DFT results

formula & symmetry & system & functional & V/N [Å³ per atom] \\
\hline
cubic Be$_3$Se$_4$Zn & P$\bar{4}$3m & - & DFT-LDA & 17.7 \\
trigonal Ge$_2$O$_6$Ti & P$\bar{3}$1m & - & r²SCAN & 9.6 \\
hexagonal At$_2$BiH & P6$_3$/mmc & - & rVV10 & 30.7 \\
rhombohedral AlCdPSe & R3m & - & r²SCAN & 23.9 \\
tetragonal Mo$_8$Ta & I4/mmm & 1.5 GPa & EAM (force field) & 15.7 \\
cubic BiLiRuZr & F$\bar{4}$3m & - & SevenNet-0+D3(BJ) (machine-learned potential) & 17.8 \\
monoclinic CN$_2$VW$_2$ & C2 & 10 GPa & HSE & 9.3 \\
rhombohedral AcBrGeMg & R$\bar{3}$m & - & r2SCAN+D3(BJ)-ATM & 30.8 \\